DFT results

- CaLiAs (space group Pnma): r2SCAN+rVV10 magnetization M 0.0 μB/atom
- Ca2YFe6As6 (space group I4/mmm): r2SCAN enthalpy of formation -0.6 eV per atom
- HgZnAs4 (space group P41): HSE06 calculated E_gap 1.1 eV
- Hf2AlO3 (space group P-1): r2SCAN volume per atom 13 Å³/atom